We ran HSEsol on CuPtAl2 [Cmmm] (remark: doubtful) and found that its ⟨vF⟩ is 12.54 10⁵ m/s. When In2Sn [C2/m] is calculated with HSEsol (remark: doubtful: it relaxed to a cell whose proportions differ from the given one's by over 8%), the near-Fermi-level density of states (DOS, window half-width ≈ 0.2 eV) is 0.391 states/eV per atom. When AlBAs2 [P-4m2] ((001) in-plane biaxial strain of -1%) is calculated with PBEsol (remark: without LO-TO splitting), the highest Γ-point phonon frequency is 612 cm^-1. We ran r2SCAN on RbAlS2 [C2/c] and found that its cell length a is 7.433 Å, its lattice parameter b is 11.71 Å, its length of lattice vector c is 5.742 Å, its volumetric mass density is 2.564 g/cm³, its average nearest-neighbor distance ⟨dNN⟩ is 2.569 Å and its lattice angle β of the conventional cell is 113.8 deg.